Calculated properties

Task: estimate the LDA on r²SCAN+rVV10 geometries result for a slab model of the monoclinic Hf0.5Zr0.5O2 (-111) surface (P21/c, free-standing, 5 cation layers) (alternating Hf/Zr layers, coverage of 1 HCl per 44 Å² surface cell on each side) (remark: not checked against measurements).
Answer: surface formation energy (mean of both faces, relative to the crystal and free HCl at 0 K) 0.53 J/m2, formation energy relative to monoclinic P21/c bulk and gas-phase HCl at 0 K 144.8 meV per cation and mean HCl uptake energy per molecule, relative to the adsorbate-free film (negative if downhill) -2.234 eV

Q: What does LDA on r²SCAN+rVV10 geometries give for a free-standing ZrO2 slab (parent phase: antipolar orthorhombic Pbca, orientation: (211), cation layers: 5) (planes indexed in a 10.1 × 5.3 × 5.1 Å lattice, strained by +3% along both in-plane axes, bare surfaces) (remark: not checked against measurements)?
A: The surface formation energy (mean of both faces, relative to the equally strained crystal) is 1.38 J/m2, the energy relative to the unstrained bulk monoclinic (P21/c) phase is 551.3 meV per cation, the E_rel of the parent bulk at equal strain (ref. unstrained bulk m-phase, P21/c) is 134.3 meV per cation and the magnitude of the vacuum-level step across the film is 0.00 eV.

Q: What does PBEsol on r²SCAN+rVV10 geometries give for a slab model of the monoclinic HfO2 (101) surface (P21/c, free-standing, 5 cation layers) (pristine surface) (remark: not checked against measurements)?
A: The surface formation energy (mean of both faces) is 1.75 J/m2, the energy with respect to the bulk monoclinic (P21/c) phase is 890.0 meV per cation and the magnitude of the vacuum-level step across the film is 0.68 eV.